monoclinic LiWO₂N (space group Cc) by at 0 K, r²SCAN+rVV10 -> max. clamped EO coefficient r_ij 23.48 pm/V, maximum n³r (clamped) 315.9 pm/V, maximum clamped electro-optic figure of merit n³r/ε (ε along the field) 13.86 pm/V
(NH4)2NaGaF6 (space group Fm-3m) by at 0 K, the Pockels tensor -> max. clamped EO coefficient r_ij 0.00 pm/V, largest clamped electro-optic figure of merit n³r/ε with ε along the field 0.00 pm/V, constant-strain EO figure of merit n³r in the most favorable direction 0.0 pm/V
orthorhombic HgSO₄ (mercury(II) sulfate) (space group Pmn2₁) by at 0 K, r²SCAN -> max. clamped EO coefficient r_ij 5.88 pm/V, constant-strain EO figure of merit n³r in the most favorable direction 45.1 pm/V, largest clamped electro-optic figure of merit n³r/ε with ε along the field 3.93 pm/V
α-cesium orthomolybdate by at 0 K, the Pockels tensor -> max. clamped EO coefficient r_ij 0.00 pm/V, maximum clamped electro-optic figure of merit n³r/ε (ε along the field) 0.00 pm/V, maximum n³r (clamped) 0.00 pm/V